Simulation summary

Q: What does r2SCAN give for In2 Mo1 O8 Te1 in Cmmm, No. 65?
A: The Im ε_inter at ħω = 0.5 eV is 24, the Im ε_inter at ħω = 0.75 eV is 7.8, the Im ε_inter at ħω = 1 eV is 7.3, the Im ε_inter at ħω = 1.25 eV is 4.5, the Im ε_inter at ħω = 1.5 eV is 2.1 and the Im ε_inter at ħω = 2 eV is 0.97.

Q: What does r2SCAN give for Hf1 In3 Ir2 Y2 in Amm2, No. 38?
A: The Im ε_inter at ħω = 0.5 eV is 101, the Im ε_inter at ħω = 0.75 eV is 61, the Im ε_inter at ħω = 1 eV is 42, the Im ε_inter at ħω = 1.25 eV is 36, the Im ε_inter at ħω = 1.5 eV is 26 and the Im ε_inter at ħω = 2 eV is 20.

Q: What does r2SCAN give for In1 Nb12 Sb3 in Pmmm, No. 47?
A: The Im ε_inter at ħω = 3 eV is 22 and the Im ε_inter at ħω = 5 eV is 9.6.

Q: What does r2SCAN give for Hf3 In1 Pd4 in P4/mmm, No. 123?
A: The Im ε_inter at ħω = 3 eV is 8.7 and the Im ε_inter at ħω = 5 eV is 12.

Q: What does r2SCAN give for Ir1 La1 Sn3 in Pmn2_1, No. 31?
A: The Im ε_inter at ħω = 0.5 eV is 47, the Im ε_inter at ħω = 0.75 eV is 25, the Im ε_inter at ħω = 1 eV is 32, the Im ε_inter at ħω = 1.25 eV is 26, the Im ε_inter at ħω = 1.5 eV is 20 and the Im ε_inter at ħω = 2 eV is 20.

Task: estimate the r2SCAN result for LaMg2AuGa in I4mm.
Answer: Im ε_inter at ħω = 0.5 eV 65, Im ε_inter at ħω = 0.75 eV 45, Im ε_inter at ħω = 1 eV 32, Im ε_inter at ħω = 1.25 eV 28, Im ε_inter at ħω = 1.5 eV 27 and Im ε_inter at ħω = 2 eV 17

Task: estimate the r2SCAN result for La4 Ni1 Zn1 in F-43m, No. 216.
Answer: Im ε_inter at ħω = 0.5 eV 98, Im ε_inter at ħω = 0.75 eV 77, Im ε_inter at ħω = 1 eV 64, Im ε_inter at ħω = 1.25 eV 51, Im ε_inter at ħω = 1.5 eV 37 and Im ε_inter at ħω = 2 eV 20

Task: estimate the r2SCAN result for Ca1 La3 Sn12 in P4/mmm, No. 123.
Answer: Im ε_inter at ħω = 3 eV 10 and Im ε_inter at ħω = 5 eV 6.0

Task: estimate the r2SCAN result for Ge2 Hf2 Ni4 Sc1 Si2 in Immm, No. 71.
Answer: Im ε_inter at ħω = 3 eV 15 and Im ε_inter at ħω = 5 eV 10

Task: estimate the r2SCAN result for Sr2Ag2In3 in C2/m.
Answer: Im ε_inter at ħω = 3 eV 8.3 and Im ε_inter at ħω = 5 eV 3.2

Q: What does r2SCAN give for C2 La2 O1 in C2/c, No. 15?
A: The Im ε_inter at ħω = 3 eV is 2.4 and the Im ε_inter at ħω = 5 eV is 4.0.

Q: What does r2SCAN give for Cu1 Mg1 Ni4 in F-43m, No. 216?
A: The Im ε_inter at ħω = 3 eV is 12 and the Im ε_inter at ħω = 5 eV is 7.6.

Task: estimate the r2SCAN result for Nb5 Ta1 W6 in Immm, No. 71.
Answer: Im ε_inter at ħω = 0.5 eV 35, Im ε_inter at ħω = 0.75 eV 26, Im ε_inter at ħω = 1 eV 24, Im ε_inter at ħω = 1.25 eV 22, Im ε_inter at ħω = 1.5 eV 24 and Im ε_inter at ħω = 2 eV 17

Q: What does r2SCAN give for Ag1 Au3 Ge4 Sr2 in P-4m2, No. 115?
A: The Im ε_inter at ħω = 3 eV is 10 and the Im ε_inter at ħω = 5 eV is 6.9.

Q: What does r2SCAN give for Mg4 Ni1 Rh1 in I422, No. 97?
A: The Im ε_inter at ħω = 0.5 eV is 35, the Im ε_inter at ħω = 0.75 eV is 20, the Im ε_inter at ħω = 1 eV is 22, the Im ε_inter at ħω = 1.25 eV is 16, the Im ε_inter at ħω = 1.5 eV is 15 and the Im ε_inter at ħω = 2 eV is 12.

Task: estimate the r2SCAN result for SrPt2Cu3 in P6/mmm.
Answer: Im ε_inter at ħω = 0.5 eV 21, Im ε_inter at ħω = 0.75 eV 53, Im ε_inter at ħω = 1 eV 28, Im ε_inter at ħω = 1.25 eV 19, Im ε_inter at ħω = 1.5 eV 17 and Im ε_inter at ħω = 2 eV 13

Q: What does r2SCAN give for Sc1 Zr5 in Cmmm, No. 65?
A: The Im ε_inter at ħω = 0.5 eV is 67, the Im ε_inter at ħω = 0.75 eV is 43, the Im ε_inter at ħω = 1 eV is 41, the Im ε_inter at ħω = 1.25 eV is 31, the Im ε_inter at ħω = 1.5 eV is 25 and the Im ε_inter at ħω = 2 eV is 17.

Task: estimate the r2SCAN result for Ca8 In1 Pd2 in C2/m, No. 12.
Answer: Im ε_inter at ħω = 3 eV 4.0 and Im ε_inter at ħω = 5 eV 3.7

Task: estimate the r2SCAN+rVV10 result for Au2 Bi4 Ni1 in R-3m, No. 166.
Answer: Im ε_inter at ħω = 0.5 eV 102, Im ε_inter at ħω = 0.75 eV 75, Im ε_inter at ħω = 1 eV 54, Im ε_inter at ħω = 1.25 eV 37, Im ε_inter at ħω = 1.5 eV 33 and Im ε_inter at ħω = 2 eV 24

Q: What does r2SCAN+rVV10 give for F6 Hg2 Nb1 in P-31m, No. 162?
A: The Im ε_inter at ħω = 3 eV is 4.1 and the Im ε_inter at ħω = 5 eV is 1.0.

Task: estimate the r2SCAN result for Mo3 Ta3 W2 in Immm, No. 71.
Answer: Im ε_inter at ħω = 0.5 eV 44, Im ε_inter at ħω = 0.75 eV 32, Im ε_inter at ħω = 1 eV 37, Im ε_inter at ħω = 1.25 eV 31, Im ε_inter at ħω = 1.5 eV 31 and Im ε_inter at ħω = 2 eV 23

Q: What does r2SCAN give for BaRhAl4 in Pmma?
A: The Im ε_inter at ħω = 3 eV is 14 and the Im ε_inter at ħω = 5 eV is 7.3.

Task: estimate the r2SCAN result for Mg2In8Sn in C2/m.
Answer: Im ε_inter at ħω = 3 eV 6.3 and Im ε_inter at ħω = 5 eV 1.6

Q: What does r2SCAN give for Cu4 Sc1 Zn4 in I4/mmm, No. 139?
A: The Im ε_inter at ħω = 0.5 eV is 73, the Im ε_inter at ħω = 0.75 eV is 53, the Im ε_inter at ħω = 1 eV is 39, the Im ε_inter at ħω = 1.25 eV is 32, the Im ε_inter at ħω = 1.5 eV is 25 and the Im ε_inter at ħω = 2 eV is 17.

Task: estimate the r2SCAN result for Au2 Ga3 Y3 in Cmcm, No. 63.
Answer: Im ε_inter at ħω = 0.5 eV 49, Im ε_inter at ħω = 0.75 eV 49, Im ε_inter at ħω = 1 eV 33, Im ε_inter at ħω = 1.25 eV 32, Im ε_inter at ħω = 1.5 eV 23 and Im ε_inter at ħω = 2 eV 13

Task: estimate the r2SCAN result for Rh1 Ta2 V1 in P4/mmm, No. 123.
Answer: Im ε_inter at ħω = 0.5 eV 65, Im ε_inter at ħω = 0.75 eV 62, Im ε_inter at ħω = 1 eV 54, Im ε_inter at ħω = 1.25 eV 45, Im ε_inter at ħω = 1.5 eV 33 and Im ε_inter at ħω = 2 eV 29

Q: What does r2SCAN give for As1 S1 Sc2 in P6_3/mmc, No. 194?
A: The Im ε_inter at ħω = 0.5 eV is 7.7, the Im ε_inter at ħω = 0.75 eV is 17, the Im ε_inter at ħω = 1 eV is 13, the Im ε_inter at ħω = 1.25 eV is 7.3, the Im ε_inter at ħω = 1.5 eV is 6.1 and the Im ε_inter at ħω = 2 eV is 6.1.

Q: What does r2SCAN give for Ag1 Hf2 Zn1 in P4mm, No. 99?
A: The Im ε_inter at ħω = 0.5 eV is 49, the Im ε_inter at ħω = 0.75 eV is 37, the Im ε_inter at ħω = 1 eV is 32, the Im ε_inter at ħω = 1.25 eV is 31, the Im ε_inter at ħω = 1.5 eV is 26 and the Im ε_inter at ħω = 2 eV is 23.

Task: estimate the r2SCAN result for Au1 Ga2 In1 La1 in Imm2, No. 44.
Answer: Im ε_inter at ħω = 0.5 eV 24, Im ε_inter at ħω = 0.75 eV 60, Im ε_inter at ħω = 1 eV 38, Im ε_inter at ħω = 1.25 eV 36, Im ε_inter at ħω = 1.5 eV 32 and Im ε_inter at ħω = 2 eV 26

Q: What does r2SCAN give for In2 Rh3 Sb1 in Cmcm, No. 63?
A: The Im ε_inter at ħω = 3 eV is 8.2 and the Im ε_inter at ħω = 5 eV is 8.3.

Q: What does r2SCAN give for Al1 N3 Zr4 in P6_3/mmc, No. 194?
A: The Im ε_inter at ħω = 3 eV is 8.1 and the Im ε_inter at ħω = 5 eV is 6.0.

Task: estimate the r2SCAN result for LaRh3Si7 in R-3c.
Answer: Im ε_inter at ħω = 3 eV 22 and Im ε_inter at ħω = 5 eV 16